LDA predicts that a (110) slab of Cu1 Ga1 Y2 (Fm3̄m, cubic) (9.9 Å thick layer) has a work function of 3.67 eV.
PBEsol predicts that a (100) slab of In1 Se3 Y4 (I4/mmm, tetragonal) (14.5 Å thick layer) has a work function of 3.34 eV.
HSE06 predicts that a (110) slab of Ni1 Si1 Sr1 (P2₁3, cubic) (8.8 Å thick layer) has a work function of 2.36 eV.
PBEsol gives the (100) surface of Sr2RuCuO6 (I4/m) (5.2 Å film) (remark: doubtful) a work function of 4.58 eV.